Calculated properties

Task: estimate the HSE06+SOC result for InAlAs (In fraction 0.4375)/AlAsP (P fraction 0.3125) on a (001) GaAs substrate.
Answer: conduction band offset (second layer relative to the first layer) -0.240 eV, valence band offset (first layer relative to the second layer) 0.501 eV, computed band gap of the first layer 1.67 eV and computed band gap of the second layer 1.93 eV

Task: estimate the HSE06+SOC result for SiGe (Ge fraction 0.25)/Si₀.₉₃₇₅Ge₀.₀₃₁₂₅Sn₀.₀₃₁₂₅ on a (001) Si₀.₇₅Ge₀.₂₅ substrate.
Answer: conduction band offset (second layer relative to the first layer) -0.110 eV, valence band offset (first layer relative to the second layer) 0.0739 eV, computed band gap of the first layer 1.02 eV and computed band gap of the second layer 0.985 eV